According to transition-state theory on rev-vdW-DF2//r2SCAN+rVV10, (1,3-cyclohexadiene)(p-cymene)ruthenium adsorbed on amorphous Ta2O5 film surface with an areal OH density of 4.7/nm² (lateral cell area: 1.27 nm²) (remark: not checked against measurements; one patch of a glass that a learned potential made; the slab has a lower form) has a molecular desorption activation energy from the local Arrhenius slope at 250 °C of 1.07 eV, a common logarithm of k_des in s⁻¹ for the molecularly adsorbed species leaving intact at 150 °C of 6.3, a common logarithm of k_des in s⁻¹ for the molecularly adsorbed species leaving intact at 250 °C of 8.7, a common logarithm of k_des in s⁻¹ for the molecularly adsorbed species leaving intact at 350 °C of 10.4 and a common logarithm of k_des in s⁻¹ for the molecularly adsorbed species leaving intact at 450 °C of 11.6.